Calculated properties

| Compound | Space group | Theory | Calculated VBM–CBM gap [eV] |
|---|---|---|---|
| KYHgTe3 | Cmcm, No. 63 | hybrid DFT (HSE06) | 1.64 |